First-principles data

[r²SCAN] Fe2GaB2 (P2/m) (remark: doubtful: two programs disagree under PBEsol): average distance d_avg from Ga to the 2 nearest atoms = 2.252 Å
[GGA-PBEsol] La4AlGa3 (Cm): average distance d_avg from Ga to the 2 nearest atoms = 2.581 Å, average distance d_avg from Al to the 2 nearest atoms = 2.575 Å
[r²SCAN] La6Al3GaGe2 (C2): average distance d_avg from Ga to the 2 nearest atoms = 2.624 Å, average distance d_avg from Ge to the 2 nearest atoms = 2.623 Å